Computed values

At the transition-state theory on rev-vdW-DF2//r2SCAN+rVV10 level, the reaction C3H9Si* + H2O → C3H10OSi + H* at a full inhibitor layer of (dimethylamino)trimethylsilane (bound by SiMe3(NMe2) + H* → SiC3H9* + C2H7N; 2.7 per nm²) on OH-terminated amorphous Al2O3 (7.2 OH nm⁻²) (1.11 nm² supercell, gas pressure 10 Pa) (remark: r2SCAN+rVV10 missed its lab check on layers' densities and losses; a higher saddle may lie on the way; a lower path may exist; one patch of a glass that a learned potential made; the slab has a lower form; with estimated vibrations) shows a decadic logarithm of the rate coefficient in s⁻¹ for reaction out of the adsorbed state at 250 °C of -2.7.
At the LAK level, D024 TiNi3 (at the r2SCAN equilibrium geometry) shows a ballistic conductance per unit area across the (0001) plane of 0.167 ×10¹⁵ S/m², a ballistic conductance per unit area across the (10-10) plane of 0.111 ×10¹⁵ S/m², a ballistic conductance per unit area across the (11-20) plane of 0.112 ×10¹⁵ S/m² and a ballistic conductance per unit area across the (10-11) plane of 0.126 ×10¹⁵ S/m².
At the DFT (r2SCAN) level, an H atom (of a hydroxyl; nearest O at 0.971 and 2.51 Å; its O has Ga at 1.90 Å (which has 4 O), In at 2.30 Å (6 O)) at interstitial H (charge -1; as a hydroxyl; nearest metals Ga at 2.4 Å, In at 2.6 Å, In at 2.6 Å, Zn at 3.0 Å and Ga at 3.2 Å) in a-InGaZnO4 (cooling rate 270 K/ps) (remark: such values missed their lab check, which had only other elements; a learned potential made the glass; it may ionize in a larger cell; metals trap two of the electrons, and in HSE06 such forms are almost never as stable as charge +1; includes a lasting rearrangement of the glass) shows a ²H quadrupole coupling constant C_Q of 0.283 MHz and an electric-field-gradient (EFG) asymmetry η of 0.04.
At the DFT (r2SCAN) level, an isolated [100] nanowire with a diameter of 0.95 nm, made of RhAl (rhodium aluminide) (Pm-3m) (16-atom Al8Rh8 repeat unit, axial transport at 300 K) (remark: not checked against measurements) shows a ballistic conductance at -0.2 eV relative to the Fermi level of 8.90 G₀, a ballistic conductance at -0.1 eV relative to the Fermi level of 8.60 G₀, a ballistic conductance at +0.1 eV relative to the Fermi level of 6.31 G₀ and a ballistic conductance at +0.2 eV relative to the Fermi level of 5.85 G₀.
According to RPBE//rev-vdW-DF2, RuO(CH2CHCH2)* → Ru(CH2CHCH2)* + O* on Ru(0001) has an energy barrier for the surface reaction from the adsorbed initial state of 0.03 eV.
At the hybrid DFT (HSE06) level, Mg on Si's site in β-Si3N4 (P63/m) (charge -1, spin 1/2, about Cs symmetry, nucleus: N with 2 Si at 1.74 Å and 1 Mg at 2.01 Å, with the most spin) shows a nitrogen-14 hyperfine interaction tensor eigenvalue closest to zero of -12.2 MHz, an intermediate-magnitude principal value of the ¹⁴N hyperfine tensor of -12.4 MHz, a largest-magnitude principal component of the nitrogen-14 hyperfine interaction of 95.4 MHz and a core polarisation term of the ¹⁴N isotropic HFCC of -35.3 MHz.
According to r2SCAN ΔSCF on r2SCAN+rVV10 geometries, an N atom (in C8H19MoN2O; bonded to C and Mo; accepting an H bond from O) of the adsorbed product of the step O-Mo(NtBu)2(NMe2)* + H2O → O-Mo(NtBu)2(OH)* + HNMe2 (earlier: Mo(NtBu)2(NMe2)2 binds at O-H and loses NMe2 as HNMe2) on (101) surface of α-cristobalite SiO2 with a single-silanol density of 4.9 nm⁻² (θ = 0.61 nm⁻²) (remark: not checked against measurements; the product may have lower forms) has a core-level N 1s binding-energy shift (relative to N bonded to C and Mo in gaseous Mo(NtBu)2(NMe2)2) of 0.86 eV, an initial-state part of the N 1s shift (relative to N bonded to C and Mo in gaseous Mo(NtBu)2(NMe2)2) of 1.22 eV and a final-state (screening) part of the N 1s shift (relative to N bonded to C and Mo in gaseous Mo(NtBu)2(NMe2)2) of -0.36 eV.
At the rev-vdW-DF2 level, MoO2Cl2 adsorbate on the unpassivated Ta-terminated θ-TaN(0001) surface (coverage 1.12 per nm², reacted: split into MoCl (on Ta), 2 × O (on Ta) and Cl (on Ta), 2 Mo-O and 1 Mo-Cl bonds opened) (remark: the same calculation in r2SCAN+rVV10 missed its lab check; the surface is metastable, as it has a lower form; other products may be lower) shows a reactive chemisorption energy, gas-phase reference (negative = exothermic) of -8.63 eV.